r²SCAN gives defect chalcopyrite mercury selenogallate (space group I4̄) a magnetic moment per atom of 0.00 Bohr magnetons per atom.

PBEsol+DMFT at 600 K gives Li₂Mn(CO₃)(PO₄) (space group P1̄) a DMFT fractional weight of one magnetic ion species in the states at the poorer gap edge of 56 %.

the RPA on formation and cohesion (on r2SCAN's orbitals) gives Ca3Pt4Ge4 (space group Immm) a cohesive energy in the random-phase approximation of 4.66 eV per atom and a random-phase-approximation (RPA) formation energy of -0.80 eV per atom.

HSE06 gives V₂OF₅ (space group P1) a magnetic moment per atom of 0.00 Bohr magnetons per atom.

the RPA on formation and cohesion (on r2SCAN's orbitals) gives matlockite-type barium hydride bromide a random-phase-approximation (RPA) formation energy of -1.68 eV per atom and a cohesive energy in the random-phase approximation of 3.44 eV per atom.

r²SCAN gives BaAu5 (space group P6/mmm) a shear elastic modulus of 18 GPa and a Young's modulus of elasticity of 52 GPa.

r²SCAN predicts that a (101̄0)-oriented surface of NbAg₂ (space group P6/mmm) has a WF of 4.86 eV.

r²SCAN gives Sr8Cu3In4N5 (space group Immm) a bulk elastic modulus of 54 GPa.